DFT results

r2SCAN+rVV10 on rev-vdW-DF2 geometries gives an ordered monolayer of the carboxylic acid C11H5F17O2 (R-COOH → RCOO* + H*, R = 1H,1H,2H,2H-perfluorodecyl, H* on a surface anion) on bare monoclinic HfO2(001) (remark: this kind of calculation missed its lab check; at one density or more, includes a rearrangement of the surface) a grafting density giving the lowest per-molecule energy (of 1.9, 2.53 and 3.79) of 1.90 molecules/nm².